Compound, Case, Method, Remark, Arrhenius activation energy of the reaction from the adsorbed state (250 °C) [eV], Log10 of the rate constant of the reaction from the adsorbed state in s⁻¹ (250 °C), Log10 of the reverse rate constant in s⁻¹ (250 °C), "Log10 of the forward rate per site in s⁻¹, ignoring the reverse reaction (250 °C)"
bare copper(111), "reaction RuCpEt(CO)2 → Ru(C5H5)Et(CO)* + CO* (RuCpEt(CO)2 = dicarbonyl(cyclopentadienyl)(ethyl)ruthenium), 0.88 nm² periodic slab, gas held at 10 Pa", transition-state theory on optB88-vdW//r2SCAN+rVV10, r2SCAN+rVV10 missed its lab check on sticking probabilities, 0.55, 6.3, 8.4, 0.4